DFT results

When orthorhombic Hf2IrSi (No. 38) is calculated with r2SCAN with spin-orbit coupling, the Fermi-surface-averaged spin splitting in r²SCAN is 130 meV.